Computed values

r2SCAN predicts that the (31-5) surface of WAl3 in C2/m has a γ_surf of 1.7 J m-2.
r2SCAN gives the (111) face of NiCuZn₂ in P4/mmm, tetragonal (non-spin-polarized) a γ_surf of 1.4 J m-2.